DFT results

HSE06 on r²SCAN geometries run on low-density amorphous InGaZnO4 (5.24 g/cm³), O atom (bonded to 1 In, 2 Ga and 1 Zn; 2.98 Å from the defect) at an O vacancy (charge +2; the missing O was bonded to 1 In and 2 Zn; nearest metals Zn at 2.2 Å, In at 2.4 Å, Zn at 3.0 Å, Ga at 3.1 Å and Ga at 3.2 Å) (remark: such values missed their lab check; a learned potential made the glass) finished: ¹⁷O NMR quadrupolar coupling parameter C_Q = -2.52 MHz